Simulation summary

compound	space group	system	functional	shear modulus μ [GPa]	elastic modulus [GPa]	measured
Cr2N	Pnnm	-	GGA-PBE	130	325	Cr2N (hexagonal, P-31m): Young's modulus 313.8 GPa
Pr4CoIr3O14	R-3m	no spin	r2SCAN+U	80.5	213	-
tetragonal PdGa2Te4	I4/m	ISPIN = 1	r²SCAN	21	48	-
tetragonal CoPd3Be4	P4/mmm	-	r²SCAN	109	275	-
Li2PtO2	Immm	-	r²SCAN	48	124	-
cubic ScTiCo2	Fm-3m	-	r²SCAN	77	193	-
triclinic Fe4Sb3S5	P1	-	GGA-PBE	82	201	-
Hf2TaN3	P63/mmc	-	r²SCAN	178	446	-
Ba3Gd2Th5As10	R-3m	-	r2SCAN+rVV10	44	110	-
rhombohedral BaHf(BO3)2	R-3	-	r²SCAN	43	113	-
orthorhombic aluminum tantalate	Pnc2	-	r²SCAN	100	261	-
tetragonal HfRhAu	P4/nmm	-	r²SCAN	45	124	-
AcNi2Al5	Immm	-	r²SCAN	67	163	-
monoclinic dicopper tin trisulfide	Cc	-	r²SCAN	29	78	-
ScAl	Cmcm	-	r²SCAN	54	131	-
LaB3C3	Pm-3n	-	GGA-PBE	209.7	491	-
LiEuAs	P63/mmc	-	r2SCAN+rVV10	40.9	95	-
KRe2ON3	Pm	no spin	r2SCAN+rVV10	69.4	178	-
monoclinic BaCuN	C2/c	-	r2SCAN+rVV10	23	62	-
Cs2SnSb2S6	P-3	-	r2SCAN+rVV10	16	41	-
GdMn2GeSi	I4mm	-	r²SCAN	60.6	148	-
LiBeN	P21/c	-	r²SCAN	75	180	-
orthorhombic V2BeP	Amm2	ISPIN = 1	r²SCAN	127	315	-
trigonal VRuP2	P-3m1	-	r²SCAN	65	166	-